DFT results

rev-vdW-DF2 gives substitutional Nb at the Ti site 4.7 Å below the Si-terminated C54-TiSi2(111) surface (axes a < b < c) (remark: the clean surface is partly reconstructed; run without spin, though it may be magnetic) a height of Nb relative to the top atomic plane of the clean surface of -4.68 Å, a deviation of the niobium atom from the regular lattice position of 0.01 Å, a d_min(Nb–Si) of 2.58 Å, a net Bader charge of Nb of 0.71 e and a maximal displacement magnitude among host atoms of 0.05 Å.